Formula & Case & Method & Average Be–P bond length (3 bonds of the defect Be, 64-site supercell, single k-point) [Å] & Average O–In bond length (3 bonds of the defect O, 64-site supercell, single k-point) [Å] & net integrated spin magnetization [μ_B] \\
\hline
zinc-blende InP & complex formed by an O atom occupying a P lattice site and a Be atom occupying an In lattice site, 0 charge state, C_3v configuration & r2SCAN meta-GGA & 2.166 & 2.192 & 0 \\